Simulation summary

## Si(110) surface with H termination, reaction SiCl2(g) + H* → SiHCl2* (insertion in a surface bond) at a surface Si atom, 1.25 nm² simulation cell
transition-state theory on r2SCAN+rVV10 results
remark: not checked against measurements
log10 of the rate in s⁻¹ per unoccupied site for gas-phase reactant at 1 Torr crossing the barrier at 400 °C: 0.4
log10 of the rate in s⁻¹ per unoccupied site for gas-phase reactant at 1 Torr crossing the barrier at 600 °C: 0.7
log10 of the rate in s⁻¹ per unoccupied site for gas-phase reactant at 1 Torr crossing the barrier at 800 °C: 0.9
log10 of the rate in s⁻¹ per unoccupied site for gas-phase reactant at 1 Torr crossing the barrier at 1000 °C: 1.1
log10 k_ads→TS (k in s⁻¹) at 400 °C: 8.0
log10 k_ads→TS (k in s⁻¹) at 600 °C: 9.0